Relaxed structures from a DFT study of these cases:
- an O dangling bond (backed by two Hf) with F in place of the O near the interface of amorphous HfO2 on monolayer WS2
- an O dangling bond (backed by two Hf) near the interface of amorphous HfO2 on monolayer WS2

They can include metastable forms and reference structures, such as a clean host or a free molecule. Learned potentials proposed many of the starting structures, and made any amorphous part.

A periodic cell (H7Hf46O96S32W16, charge -1), relaxed in r2SCAN+rVV10:
197
Lattice="12.6808 0 0 0 10.9819 0 0 0 19.6542" pbc="T T T"
S 1.341 1.416 1.513
S 4.493 1.419 1.509
S 7.665 1.416 1.483
S 10.861 1.422 1.516
S 9.274 4.143 1.499
S 12.447 4.147 1.508
S 2.916 4.155 1.536
S 6.078 4.155 1.495
S 1.349 6.899 1.499
S 4.486 6.916 1.522
S 7.666 6.9 1.476
S 10.857 6.889 1.47
S 2.933 9.664 1.5
S 6.08 9.662 1.497
S 9.27 9.674 1.491
S 12.455 9.66 1.472
W 7.673 3.247 3.05
W 9.258 5.99 3.037
W 7.667 8.733 3.038
W 10.868 8.727 3.022
W 2.918 0.502 3.083
W 6.087 0.5 3.064
W 9.255 0.51 3.053
W 12.44 0.487 3.069
W 1.337 3.238 3.096
W 4.509 3.243 3.082
W 10.856 3.25 3.08
W 2.923 5.991 3.087
W 6.09 5.993 3.055
W 12.44 5.988 3.057
W 1.346 8.733 3.052
W 4.511 8.743 3.074
S 1.319 1.395 4.642
S 4.509 1.411 4.645
S 7.67 1.421 4.623
S 10.83 1.402 4.633
S 6.103 4.17 4.625
S 9.253 4.172 4.621
S 12.432 4.176 4.644
S 1.336 6.91 4.635
S 4.521 6.91 4.636
S 7.681 6.911 4.605
S 10.835 6.905 4.589
S 2.919 9.644 4.637
S 9.271 9.625 4.566
S 12.439 9.623 4.6
S 6.105 9.65 4.634
S 2.934 4.16 4.66
H 9.012 10.09 6.711
H 11.214 7.404 7.047
O 2.467 1.993 7.227
H 9.01 3.395 7.187
O 12.055 2.556 7.35
O 11.887 10.632 7.299
O 12.108 7.481 7.402
O 9.136 10.775 7.377
H 6.296 5.413 7.453
Hf 10.718 1.174 7.584
O 1.58 4.739 7.624
O 6.702 6.289 7.574
O 3.628 6.611 7.61
O 5.322 3.858 7.793
O 4.297 9.761 7.845
O 8.933 2.796 7.949
O 1.897 9.739 7.99
Hf 3.083 0.484 8.337
O 5.152 1.071 8.28
Hf 3.589 4.722 8.266
Hf 1.042 2.825 8.357
O 11.003 4.956 8.377
Hf 12.643 9.254 8.447
O 7.549 8.96 8.505
Hf 0.095 5.792 8.596
Hf 6.572 2.571 8.693
Hf 3.253 8.18 8.674
Hf 5.962 10.189 8.881
O 1.29 7.475 9.082
O 7.484 0.665 9.271
O 1.028 1.086 9.317
Hf 7.183 7.027 9.294
O 10.685 8.833 9.438
Hf 9.08 10.044 9.443
O 10.457 0.704 9.476
O 9.098 6.415 9.454
O 2.982 3.176 9.566
O 7.449 4.393 9.586
Hf 9.583 4.384 9.646
O 5.275 8.054 9.604
O 0.616 4.234 9.948
O 3.661 5.564 10.134
O 3.156 0.15 10.336
O 0.445 9.662 10.391
O 12.16 6.522 10.46
O 5.925 2.526 10.553
O 11.107 3.179 10.599
O 3.041 8.25 10.81
O 5.783 10.564 10.809
O 8.424 8.525 10.881
O 8.538 2.645 11.037
Hf 10.197 7.337 10.984
O 6.492 6.219 11.123
Hf 1.151 0.491 11.218
Hf 0.874 7.884 11.222
O 8.859 10.922 11.344
Hf 10.291 1.561 11.361
Hf 2.876 3.996 11.421
O 10.233 5.318 11.414
Hf 4.593 6.913 11.368
Hf 7.084 1.059 11.474
Hf 6.817 4.16 11.586
Hf 12.175 4.663 11.666
Hf 4.025 10.159 11.882
O 1.501 5.482 11.966
O 1.764 2.289 12.084
O 12.028 0.743 12.223
O 4.835 4.327 12.24
O 11.635 8.247 12.153
O 5.226 8.586 12.464
O 2.076 10.243 12.529
Hf 8.254 9.275 12.807
O 9.295 7.379 13.016
O 4.562 0.59 13.086
O 6.825 2.438 13.074
O 8.175 4.673 13.059
O 1.495 7.89 13.082
O 3.752 6.576 13.238
O 7.146 10.877 13.233
O 9.794 1.692 13.334
O 12.287 3.559 13.373
O 2.766 4.008 13.644
O 12.178 6.131 13.649
O 9.958 9.816 13.553
Hf 1.786 6.066 14.024
Hf 11.073 7.935 14.105
Hf 11.184 0.345 14.173
Hf 1.323 2.586 14.156
O 6.005 5.943 14.209
Hf 8.516 3.019 14.321
Hf 8.039 6.295 14.426
Hf 5.081 7.801 14.37
O 7.183 8.275 14.353
Hf 1.652 9.448 14.442
Hf 5.896 0.858 14.512
Hf 4.618 4.47 14.461
O 12.273 9.584 14.575
O 1.721 0.549 14.696
O 3.6 9.142 14.894
O 4.79 2.5 15.138
Hf 11.549 4.777 15.184
O 9.98 6.163 15.162
O 0.916 4.544 15.317
O 12.44 1.76 15.369
O 1.429 7.522 15.42
O 10.177 3.271 15.484
O 7.808 4.534 15.544
O 3.337 5.662 15.53
O 7.52 1.78 15.579
O 5.75 10.234 15.733
O 10.192 0.541 15.844
O 9.98 8.717 15.906
O 2.27 2.609 16.113
O 11.986 6.603 16.361
O 5.144 7.631 16.362
O 7.835 6.947 16.514
O 5.295 4.503 16.62
Hf 1.296 0.725 16.744
O 1.616 9.678 16.687
Hf 7.015 8.914 16.849
Hf 3.982 9.503 16.984
Hf 11.224 2.104 17.065
Hf 4.228 2.494 17.114
Hf 10.169 7.111 17.123
O 11.825 4.119 17.175
O 8.121 10.542 17.221
O 3.345 0.544 17.328
Hf 1.242 4.007 17.294
Hf 0.831 7.748 17.275
Hf 7.187 5.086 17.356
Hf 3.815 6.03 17.443
Hf 10.264 10.184 17.383
O 12.071 0.14 17.458
Hf 7.731 1.56 17.56
O 5.792 1.648 17.936
O 1.601 5.937 17.875
O 3.036 7.924 17.874
O 0.554 2.243 18.026
O 11.598 8.44 17.995
O 3.249 4.017 18.085
O 9.754 1.317 18.23
O 7.843 3.456 18.173
O 5.639 9.261 18.183
O 9.176 5.669 18.263
O 8.938 8.499 18.29
H 9.539 4.85 18.621
O 5.671 6.129 18.56
H 5.798 7.046 18.855
H 8.861 8.296 19.227

A periodic cell (H7Hf46O96S32W16, net moment 1 μB), relaxed in r2SCAN+rVV10:
197
Lattice="12.6808 0 0 0 10.9819 0 0 0 19.6542" pbc="T T T"
S 1.327 1.433 1.504
S 4.476 1.438 1.492
S 7.657 1.434 1.463
S 10.853 1.44 1.506
S 2.9 4.17 1.525
S 6.065 4.168 1.479
S 9.266 4.157 1.488
S 12.435 4.162 1.499
S 1.334 6.915 1.485
S 4.471 6.926 1.501
S 7.656 6.91 1.455
S 10.847 6.903 1.456
S 2.915 9.681 1.482
S 6.064 9.679 1.465
S 9.264 9.693 1.467
S 12.443 9.678 1.459
W 6.074 0.517 3.038
W 9.243 0.525 3.035
W 7.661 3.262 3.034
W 6.077 6.008 3.034
W 9.246 6.006 3.022
W 12.428 6.003 3.046
W 1.333 8.748 3.038
W 7.656 8.749 3.008
W 10.855 8.744 3.005
W 4.497 8.757 3.048
W 2.906 0.517 3.068
W 12.428 0.503 3.059
W 1.324 3.253 3.087
W 4.496 3.259 3.067
W 10.845 3.266 3.072
W 2.91 6.007 3.072
S 9.254 9.64 4.545
S 1.311 1.41 4.633
S 4.501 1.425 4.627
S 7.655 1.434 4.603
S 10.816 1.416 4.623
S 2.923 4.177 4.647
S 6.091 4.187 4.608
S 9.238 4.188 4.608
S 12.42 4.193 4.635
S 1.325 6.926 4.621
S 4.51 6.928 4.617
S 7.666 6.932 4.582
S 10.821 6.923 4.575
S 12.426 9.637 4.586
S 2.911 9.658 4.618
S 6.093 9.665 4.602
H 8.995 10.089 6.704
H 11.249 7.416 7
O 2.477 2.011 7.243
H 8.999 3.393 7.183
O 11.884 10.639 7.295
O 12.048 2.557 7.352
H 6.291 5.41 7.44
O 12.126 7.491 7.396
O 9.134 10.766 7.376
Hf 10.709 1.177 7.572
O 1.583 4.743 7.632
O 6.703 6.282 7.572
O 3.635 6.604 7.638
O 5.322 3.853 7.803
O 4.3 9.767 7.849
O 8.929 2.794 7.947
O 1.898 9.751 7.995
Hf 3.088 0.497 8.343
O 5.157 1.07 8.289
Hf 3.589 4.711 8.28
Hf 1.032 2.832 8.358
O 11.006 4.96 8.377
Hf 12.643 9.266 8.438
O 7.552 8.952 8.505
Hf 0.097 5.799 8.593
Hf 6.577 2.569 8.688
Hf 3.249 8.191 8.666
Hf 5.967 10.185 8.88
O 1.293 7.484 9.092
O 7.487 0.656 9.281
O 1.029 1.094 9.324
Hf 7.191 7.017 9.287
O 10.692 8.827 9.441
Hf 9.085 10.037 9.435
O 10.451 0.705 9.471
O 9.103 6.409 9.452
O 2.978 3.178 9.593
O 7.458 4.386 9.589
Hf 9.593 4.378 9.641
O 5.285 8.057 9.609
O 0.598 4.237 9.939
O 3.687 5.544 10.163
O 3.158 0.165 10.349
O 0.439 9.676 10.393
O 12.171 6.525 10.47
O 5.934 2.519 10.556
O 11.111 3.172 10.61
O 3.052 8.267 10.805
O 5.782 10.548 10.816
O 8.429 8.518 10.878
O 8.542 2.634 11.047
Hf 10.2 7.331 10.973
O 6.497 6.208 11.129
Hf 1.155 0.503 11.22
Hf 0.873 7.904 11.211
Hf 4.608 6.93 11.337
O 8.864 10.907 11.35
Hf 10.297 1.551 11.357
Hf 2.912 3.984 11.449
O 10.24 5.317 11.413
Hf 7.09 1.048 11.469
Hf 6.832 4.145 11.585
Hf 12.186 4.66 11.664
Hf 4.023 10.16 11.881
O 1.51 5.443 11.983
O 1.78 2.291 12.115
O 12.034 0.742 12.236
O 11.629 8.242 12.165
O 4.862 4.273 12.289
O 5.237 8.58 12.516
O 2.068 10.234 12.529
Hf 8.259 9.279 12.793
O 9.273 7.375 13.019
O 4.536 0.581 13.102
O 6.836 2.418 13.081
O 8.184 4.655 13.066
O 1.504 7.882 13.072
O 3.756 6.559 13.191
O 7.135 10.86 13.233
O 9.796 1.675 13.339
O 12.299 3.564 13.394
O 9.954 9.809 13.561
O 2.777 4.02 13.699
O 12.188 6.134 13.659
Hf 1.792 6.067 14.021
Hf 11.059 7.92 14.098
Hf 11.177 0.345 14.18
Hf 1.325 2.587 14.17
O 6.013 5.953 14.232
Hf 8.521 2.995 14.329
Hf 8.051 6.264 14.417
Hf 5.042 7.761 14.362
O 7.188 8.303 14.42
Hf 1.615 9.445 14.425
Hf 5.894 0.872 14.502
Hf 4.634 4.461 14.469
O 12.251 9.564 14.606
O 1.71 0.539 14.703
O 3.577 9.105 14.898
O 4.781 2.497 15.152
Hf 11.561 4.77 15.184
O 9.989 6.15 15.155
O 0.936 4.561 15.347
O 12.437 1.757 15.382
O 1.404 7.528 15.412
O 10.181 3.261 15.489
O 7.795 4.509 15.542
O 3.432 5.801 15.515
O 7.519 1.771 15.597
O 5.726 10.293 15.765
O 10.185 0.521 15.854
O 9.859 8.708 15.926
O 2.258 2.598 16.14
O 11.982 6.597 16.371
O 5.257 7.759 16.412
O 7.86 6.896 16.497
O 5.28 4.484 16.636
Hf 7.175 8.882 16.616
O 1.648 9.676 16.68
Hf 1.28 0.725 16.753
Hf 3.926 9.527 16.9
Hf 11.211 2.098 17.072
Hf 4.227 2.486 17.125
Hf 10.164 7.097 17.13
O 11.815 4.114 17.182
O 8.093 10.53 17.244
O 3.346 0.531 17.333
Hf 1.216 3.997 17.32
Hf 0.83 7.741 17.268
Hf 7.192 5.061 17.364
Hf 10.261 10.182 17.41
O 12.073 0.129 17.454
Hf 3.802 5.986 17.484
Hf 7.715 1.548 17.579
O 3.067 7.916 17.825
O 1.604 5.935 17.881
O 5.777 1.629 17.963
O 0.533 2.231 18.041
O 11.592 8.458 17.958
O 3.234 4.014 18.09
O 5.723 9.022 18.115
O 9.748 1.285 18.234
O 7.842 3.438 18.185
O 9.174 5.651 18.257
O 8.934 8.478 18.275
O 5.674 6.118 18.54
H 9.547 4.856 18.656
H 5.829 7.04 18.808
H 8.734 8.281 19.195

A periodic cell (H7Hf46O96S32W16, net moment 1 μB), relaxed in r2SCAN+rVV10:
197
Lattice="12.6808 0 0 0 10.9819 0 0 0 19.6542" pbc="T T T"
S 1.323 1.431 1.509
S 4.476 1.434 1.505
S 7.651 1.435 1.479
S 10.844 1.439 1.511
S 2.898 4.169 1.534
S 6.062 4.171 1.491
S 9.255 4.16 1.497
S 12.429 4.162 1.506
S 1.331 6.912 1.499
S 4.471 6.926 1.518
S 7.65 6.913 1.471
S 10.839 6.905 1.467
S 2.913 9.676 1.499
S 6.062 9.677 1.49
S 9.254 9.691 1.484
S 12.437 9.674 1.468
W 9.239 0.526 3.044
W 7.655 3.263 3.044
W 6.072 6.007 3.049
W 9.24 6.006 3.031
W 1.326 8.745 3.048
W 10.85 8.745 3.015
W 7.65 8.75 3.027
W 2.9 0.517 3.076
W 6.07 0.514 3.054
W 12.421 0.503 3.062
W 1.319 3.25 3.092
W 4.492 3.257 3.076
W 10.837 3.265 3.074
W 2.907 6.004 3.083
W 12.419 6.003 3.053
W 4.494 8.755 3.065
S 1.305 1.411 4.633
S 4.494 1.424 4.634
S 7.654 1.435 4.611
S 10.814 1.418 4.624
S 2.916 4.171 4.65
S 6.086 4.185 4.617
S 9.236 4.188 4.613
S 12.413 4.189 4.636
S 1.318 6.922 4.626
S 4.506 6.924 4.628
S 7.663 6.929 4.595
S 10.817 6.923 4.583
S 9.253 9.644 4.555
S 12.419 9.641 4.591
S 2.904 9.657 4.625
S 6.09 9.665 4.62
H 9.041 10.078 6.731
H 11.164 7.397 7.128
O 2.464 1.981 7.204
H 9.036 3.395 7.2
O 12.061 2.547 7.323
O 11.878 10.621 7.281
O 12.087 7.478 7.395
O 9.136 10.784 7.378
H 6.307 5.409 7.46
Hf 10.723 1.171 7.608
O 1.586 4.738 7.611
O 6.72 6.286 7.563
O 3.632 6.61 7.601
O 5.326 3.856 7.787
O 4.3 9.762 7.837
O 8.951 2.782 7.95
O 1.897 9.74 7.977
Hf 3.085 0.484 8.335
O 5.155 1.069 8.275
Hf 1.043 2.824 8.346
Hf 3.595 4.721 8.27
O 11.001 4.954 8.368
Hf 12.642 9.25 8.442
O 7.556 8.958 8.506
Hf 0.097 5.788 8.594
Hf 6.575 2.566 8.698
Hf 3.253 8.181 8.665
Hf 5.965 10.186 8.882
O 1.288 7.478 9.067
O 7.489 0.663 9.275
O 1.026 1.086 9.309
Hf 7.19 7.024 9.293
O 10.687 8.826 9.434
O 10.475 0.69 9.493
O 9.103 6.413 9.457
Hf 9.083 10.04 9.454
O 2.979 3.168 9.554
O 7.457 4.384 9.583
Hf 9.59 4.381 9.649
O 5.28 8.053 9.597
O 0.606 4.229 9.928
O 3.674 5.55 10.136
O 3.155 0.147 10.333
O 0.445 9.662 10.383
O 12.169 6.519 10.461
O 5.927 2.522 10.557
O 11.11 3.17 10.599
O 3.042 8.246 10.798
O 5.783 10.562 10.809
O 8.43 8.521 10.886
O 8.54 2.64 11.048
Hf 10.204 7.332 10.989
O 6.493 6.213 11.119
Hf 1.15 0.49 11.214
Hf 0.877 7.887 11.218
Hf 10.295 1.558 11.374
Hf 2.897 3.978 11.426
O 10.241 5.313 11.414
Hf 4.597 6.918 11.359
O 8.863 10.919 11.352
Hf 7.086 1.054 11.481
Hf 6.826 4.156 11.589
Hf 12.186 4.655 11.665
Hf 4.028 10.163 11.884
O 1.514 5.455 11.962
O 1.77 2.284 12.082
O 12.034 0.738 12.233
O 11.641 8.246 12.156
O 4.847 4.308 12.251
O 5.223 8.585 12.466
O 2.075 10.237 12.524
Hf 8.262 9.27 12.813
O 9.301 7.374 13.022
O 4.565 0.592 13.088
O 6.831 2.432 13.083
O 8.18 4.668 13.066
O 1.502 7.881 13.076
O 3.76 6.566 13.23
O 7.147 10.867 13.238
O 9.799 1.684 13.347
O 12.291 3.548 13.374
O 2.778 3.995 13.649
O 12.185 6.12 13.638
O 9.965 9.81 13.565
Hf 1.797 6.056 14.018
Hf 11.085 7.925 14.109
Hf 11.19 0.337 14.182
Hf 1.33 2.577 14.157
O 6.011 5.934 14.219
Hf 8.522 3.014 14.328
Hf 8.044 6.29 14.43
Hf 5.082 7.789 14.366
O 7.184 8.272 14.361
Hf 1.661 9.441 14.437
Hf 5.902 0.854 14.517
Hf 4.629 4.455 14.463
O 12.283 9.574 14.586
O 1.729 0.542 14.7
O 3.613 9.146 14.896
O 4.8 2.493 15.154
Hf 11.558 4.77 15.175
O 9.985 6.153 15.165
O 0.924 4.538 15.315
O 12.449 1.753 15.379
O 1.457 7.516 15.416
O 10.184 3.265 15.491
O 3.35 5.655 15.529
O 7.525 1.774 15.588
O 7.814 4.529 15.556
O 5.76 10.245 15.761
O 10.199 0.535 15.859
O 9.98 8.715 15.92
O 2.279 2.601 16.12
O 11.995 6.619 16.331
O 5.15 7.634 16.364
O 7.841 6.944 16.52
O 5.3 4.498 16.638
Hf 1.303 0.719 16.748
O 1.633 9.672 16.689
Hf 7.031 8.913 16.844
Hf 3.984 9.496 16.981
Hf 11.232 2.105 17.069
Hf 4.235 2.487 17.127
Hf 10.179 7.101 17.12
O 11.832 4.125 17.175
O 3.353 0.538 17.345
Hf 1.247 4.004 17.292
Hf 0.842 7.743 17.266
O 8.128 10.54 17.256
Hf 7.186 5.088 17.362
Hf 3.82 6.022 17.444
Hf 10.274 10.177 17.392
O 12.08 0.135 17.474
Hf 7.737 1.564 17.565
O 1.604 5.933 17.877
O 3.046 7.919 17.885
O 5.801 1.648 17.962
O 0.558 2.243 18.035
O 11.612 8.424 18.006
O 3.253 4.012 18.099
O 9.761 1.328 18.245
O 7.841 3.461 18.195
O 5.654 9.217 18.201
O 9.186 5.671 18.282
O 8.953 8.486 18.301
H 9.548 4.832 18.59
O 5.673 6.156 18.57
H 5.786 7.101 18.78
H 8.862 8.227 19.222

A periodic cell (H7Hf46O96S32W16, charge +1), relaxed in r2SCAN+rVV10:
197
Lattice="12.6808 0 0 0 10.9819 0 0 0 19.6542" pbc="T T T"
S 1.326 1.435 1.5
S 4.477 1.438 1.495
S 7.656 1.439 1.467
S 10.849 1.442 1.5
S 2.901 4.172 1.529
S 6.063 4.174 1.481
S 9.258 4.162 1.488
S 12.434 4.165 1.498
S 1.334 6.913 1.494
S 4.473 6.923 1.509
S 7.652 6.911 1.461
S 10.843 6.907 1.459
S 2.913 9.677 1.492
S 6.062 9.677 1.475
S 9.261 9.693 1.47
S 12.442 9.676 1.461
W 6.073 0.515 3.036
W 9.243 0.529 3.028
W 7.657 3.266 3.031
W 6.074 6.008 3.038
W 9.242 6.009 3.019
W 12.419 6.005 3.045
W 1.328 8.747 3.041
W 10.853 8.748 3.004
W 7.652 8.754 3.008
W 2.901 0.52 3.067
W 12.424 0.506 3.052
W 1.322 3.252 3.084
W 4.494 3.259 3.067
W 10.839 3.268 3.061
W 2.911 6.006 3.076
W 4.496 8.755 3.05
S 9.254 9.649 4.54
S 1.311 1.413 4.623
S 4.5 1.424 4.619
S 7.658 1.436 4.593
S 10.816 1.421 4.609
S 2.919 4.172 4.64
S 6.09 4.186 4.605
S 9.239 4.191 4.599
S 12.413 4.189 4.625
S 1.319 6.923 4.617
S 4.511 6.926 4.618
S 7.666 6.934 4.58
S 10.819 6.926 4.571
S 12.419 9.645 4.579
S 2.909 9.658 4.612
S 6.094 9.667 4.602
H 9.058 10.069 6.74
O 2.456 1.983 7.188
H 9.046 3.398 7.205
H 11.137 7.396 7.162
O 12.056 2.545 7.304
O 11.865 10.618 7.263
O 12.072 7.48 7.387
O 9.128 10.79 7.373
H 6.308 5.41 7.456
Hf 10.717 1.172 7.617
O 1.581 4.742 7.602
O 6.724 6.286 7.55
O 3.627 6.613 7.596
O 5.322 3.859 7.779
O 4.295 9.768 7.832
O 8.955 2.777 7.947
O 1.889 9.748 7.966
Hf 3.081 0.49 8.332
O 5.151 1.072 8.27
Hf 1.032 2.829 8.338
Hf 3.591 4.723 8.268
O 10.995 4.957 8.362
Hf 12.634 9.254 8.434
O 7.553 8.959 8.505
Hf 0.092 5.792 8.591
Hf 6.571 2.568 8.697
Hf 3.245 8.189 8.656
Hf 5.961 10.188 8.879
O 1.279 7.487 9.058
O 7.485 0.664 9.276
O 1.017 1.092 9.301
Hf 7.188 7.022 9.286
O 10.682 8.824 9.429
O 10.478 0.684 9.498
O 2.97 3.166 9.545
O 9.1 6.413 9.456
Hf 9.078 10.039 9.458
O 7.456 4.382 9.579
Hf 9.588 4.382 9.649
O 5.276 8.055 9.59
O 0.593 4.23 9.915
O 3.677 5.542 10.137
O 3.147 0.153 10.33
O 0.435 9.669 10.376
O 12.17 6.521 10.462
O 5.923 2.524 10.555
O 11.107 3.168 10.598
O 3.037 8.251 10.788
O 5.775 10.563 10.806
O 8.428 8.522 10.888
Hf 10.2 7.331 10.987
O 8.536 2.641 11.052
O 6.488 6.211 11.113
Hf 1.143 0.494 11.208
Hf 0.871 7.899 11.211
Hf 4.593 6.925 11.344
Hf 10.29 1.559 11.379
Hf 2.904 3.97 11.429
O 10.24 5.313 11.413
O 8.859 10.918 11.355
Hf 7.081 1.053 11.48
Hf 6.826 4.155 11.587
Hf 12.186 4.653 11.661
Hf 4.021 10.167 11.879
O 1.515 5.437 11.962
O 1.768 2.285 12.084
O 12.031 0.738 12.239
O 11.635 8.248 12.157
O 4.849 4.294 12.26
O 5.221 8.586 12.473
O 2.065 10.235 12.518
Hf 8.259 9.272 12.816
O 9.292 7.374 13.026
O 4.551 0.591 13.092
O 6.828 2.427 13.086
O 8.176 4.667 13.07
O 1.5 7.877 13.069
O 3.758 6.563 13.214
O 7.136 10.863 13.236
O 9.796 1.681 13.353
O 12.289 3.547 13.378
O 12.185 6.119 13.636
O 9.961 9.809 13.573
O 2.778 3.994 13.658
Hf 1.796 6.054 14.012
Hf 11.082 7.921 14.108
Hf 11.187 0.336 14.184
Hf 1.328 2.576 14.157
O 6.008 5.937 14.226
Hf 8.518 3.011 14.329
Hf 8.043 6.285 14.43
Hf 5.069 7.78 14.357
O 7.179 8.281 14.386
Hf 1.652 9.44 14.429
Hf 5.895 0.857 14.512
Hf 4.631 4.451 14.459
O 12.278 9.57 14.594
O 1.724 0.54 14.702
O 3.607 9.139 14.899
O 4.797 2.495 15.161
Hf 11.558 4.766 15.17
O 9.983 6.148 15.166
O 0.926 4.54 15.318
O 12.445 1.752 15.385
O 1.454 7.517 15.41
O 10.182 3.261 15.496
O 3.367 5.681 15.523
O 7.521 1.772 15.592
O 7.809 4.525 15.561
O 5.75 10.263 15.777
O 10.195 0.528 15.868
O 9.964 8.712 15.928
O 2.275 2.598 16.128
O 11.994 6.621 16.326
O 5.168 7.656 16.369
O 7.844 6.935 16.521
O 5.295 4.495 16.649
Hf 1.301 0.718 16.75
O 1.643 9.671 16.689
Hf 7.055 8.905 16.797
Hf 3.971 9.501 16.964
Hf 11.229 2.106 17.071
Hf 4.233 2.486 17.131
Hf 10.178 7.093 17.12
O 11.827 4.127 17.177
Hf 1.239 4.002 17.294
Hf 0.842 7.741 17.259
O 8.121 10.536 17.27
O 3.353 0.535 17.352
Hf 7.181 5.086 17.365
Hf 3.814 6.01 17.45
Hf 10.273 10.171 17.399
O 12.078 0.132 17.478
Hf 7.732 1.565 17.566
O 1.603 5.933 17.878
O 3.052 7.917 17.88
O 5.797 1.646 17.978
O 0.551 2.241 18.041
O 11.612 8.421 18.007
O 3.247 4.011 18.106
O 7.833 3.46 18.209
O 5.674 9.158 18.199
O 9.756 1.324 18.254
O 9.184 5.669 18.292
O 8.951 8.479 18.299
H 9.547 4.823 18.58
O 5.67 6.171 18.569
H 5.781 7.128 18.733
H 8.827 8.197 19.209

A periodic cell (H7Hf46O96S32W16, net moment 1 μB), relaxed in HSE06+D3(BJ):
197
Lattice="12.6808 0 0 0 10.9819 0 0 0 19.6542" pbc="T T T"
S 1.274 1.419 1.514
S 4.429 1.423 1.502
S 7.611 1.421 1.487
S 10.799 1.428 1.527
S 9.216 4.149 1.509
S 2.85 4.156 1.528
S 6.02 4.157 1.495
S 12.38 4.152 1.512
S 1.281 6.903 1.496
S 4.426 6.913 1.51
S 7.61 6.901 1.478
S 10.794 6.894 1.48
S 2.864 9.668 1.493
S 6.018 9.665 1.484
S 9.209 9.677 1.497
S 12.387 9.667 1.478
W 6.024 0.505 3.042
W 9.193 0.512 3.047
W 7.611 3.25 3.041
W 6.027 5.995 3.038
W 9.196 5.995 3.033
W 12.378 5.992 3.047
W 1.281 8.737 3.035
W 4.445 8.744 3.046
W 7.604 8.736 3.021
W 10.804 8.733 3.017
W 2.856 0.505 3.062
W 12.379 0.493 3.062
W 1.274 3.241 3.08
W 4.445 3.246 3.061
W 10.794 3.256 3.075
W 2.86 5.994 3.062
S 9.201 9.628 4.546
S 1.267 1.402 4.616
S 4.448 1.414 4.609
S 7.601 1.422 4.595
S 10.772 1.407 4.612
S 2.872 4.165 4.622
S 6.035 4.173 4.595
S 9.188 4.175 4.602
S 12.376 4.181 4.619
S 1.279 6.914 4.601
S 4.454 6.914 4.599
S 7.612 6.917 4.58
S 10.776 6.911 4.573
S 2.859 9.647 4.6
S 12.38 9.628 4.577
S 6.036 9.653 4.592
H 9.018 10.105 6.693
H 11.285 7.425 6.951
O 2.48 2.018 7.247
H 9.005 3.396 7.168
O 11.885 10.648 7.289
O 12.05 2.56 7.357
O 12.143 7.507 7.375
O 9.144 10.77 7.374
H 6.302 5.419 7.467
Hf 10.715 1.184 7.57
O 1.594 4.755 7.642
O 6.731 6.28 7.584
O 3.634 6.609 7.671
O 5.326 3.871 7.83
O 8.941 2.804 7.93
O 4.3 9.785 7.854
O 1.899 9.767 7.986
Hf 3.086 0.51 8.344
O 5.163 1.082 8.291
Hf 3.594 4.721 8.313
Hf 1.038 2.847 8.355
O 11 4.997 8.363
Hf 12.645 9.277 8.429
O 7.553 8.971 8.513
Hf 0.098 5.814 8.59
Hf 6.581 2.58 8.697
Hf 3.244 8.215 8.658
Hf 5.968 10.205 8.88
O 1.285 7.509 9.087
O 7.49 0.662 9.284
O 1.051 1.112 9.328
Hf 7.2 7.041 9.288
O 10.7 8.83 9.434
Hf 9.095 10.044 9.432
O 10.452 0.71 9.467
O 9.099 6.415 9.465
O 2.96 3.201 9.613
O 7.486 4.361 9.601
Hf 9.612 4.393 9.632
O 5.294 8.071 9.602
O 0.553 4.245 9.908
O 3.718 5.525 10.202
O 3.167 0.168 10.352
O 0.443 9.696 10.384
O 12.197 6.535 10.476
O 5.95 2.521 10.565
O 11.098 3.179 10.618
O 3.058 8.273 10.781
O 5.79 10.548 10.815
O 8.45 8.524 10.88
Hf 10.218 7.336 10.965
O 8.545 2.62 11.072
O 6.492 6.201 11.11
Hf 1.174 0.514 11.219
Hf 0.88 7.934 11.205
Hf 4.619 6.961 11.321
O 8.872 10.907 11.347
Hf 10.301 1.552 11.358
O 10.262 5.33 11.401
Hf 7.099 1.047 11.474
Hf 2.965 3.972 11.488
Hf 6.856 4.138 11.594
Hf 12.203 4.661 11.657
Hf 4.039 10.18 11.889
O 1.527 5.393 11.991
O 1.811 2.286 12.13
O 12.048 0.755 12.228
O 11.644 8.245 12.157
O 4.901 4.225 12.328
O 5.218 8.582 12.527
O 2.079 10.229 12.52
Hf 8.284 9.284 12.793
O 9.29 7.385 13.019
O 4.566 0.6 13.095
O 6.867 2.409 13.093
O 8.202 4.657 13.075
O 1.536 7.871 13.056
O 3.78 6.53 13.168
O 7.146 10.852 13.229
O 9.821 1.677 13.339
O 12.324 3.574 13.394
O 9.976 9.814 13.556
O 2.803 4.017 13.718
O 12.211 6.143 13.671
Hf 1.809 6.062 14.011
Hf 11.073 7.931 14.085
Hf 11.203 0.349 14.17
Hf 1.341 2.59 14.173
O 6.04 5.95 14.234
Hf 8.55 2.999 14.332
Hf 8.075 6.267 14.425
Hf 5.043 7.736 14.362
O 7.198 8.301 14.413
Hf 1.63 9.438 14.417
Hf 5.921 0.883 14.499
Hf 4.66 4.461 14.477
O 12.272 9.568 14.579
O 1.718 0.53 14.7
O 3.593 9.098 14.89
O 4.806 2.496 15.165
Hf 11.588 4.778 15.189
O 10.02 6.169 15.155
O 0.962 4.558 15.348
O 12.459 1.756 15.376
O 1.394 7.527 15.398
O 10.21 3.271 15.48
O 7.825 4.519 15.547
O 3.47 5.838 15.501
O 7.543 1.777 15.598
O 10.214 0.523 15.845
O 5.739 10.313 15.77
O 9.911 8.705 15.919
O 2.273 2.587 16.14
O 12.007 6.552 16.423
O 5.282 7.793 16.407
O 7.879 6.909 16.498
O 5.296 4.494 16.635
Hf 7.177 8.892 16.596
Hf 1.301 0.719 16.747
O 1.672 9.669 16.668
Hf 3.936 9.522 16.886
Hf 11.237 2.088 17.063
Hf 4.245 2.471 17.13
Hf 10.195 7.104 17.136
O 11.843 4.088 17.178
O 8.111 10.525 17.232
O 3.361 0.526 17.335
Hf 1.235 3.985 17.319
Hf 0.855 7.726 17.264
O 12.093 0.129 17.447
Hf 7.215 5.064 17.365
Hf 10.285 10.184 17.394
Hf 3.817 5.976 17.48
Hf 7.736 1.545 17.577
O 3.082 7.909 17.812
O 1.641 5.923 17.877
O 11.63 8.457 17.949
O 5.799 1.633 17.968
O 0.56 2.218 18.036
O 3.253 4.005 18.078
O 5.735 9.03 18.118
O 9.765 1.279 18.219
O 7.856 3.437 18.175
O 9.19 5.656 18.255
O 8.989 8.494 18.278
O 5.685 6.115 18.54
H 9.557 4.866 18.659
H 5.842 7.024 18.826
H 8.807 8.348 19.206
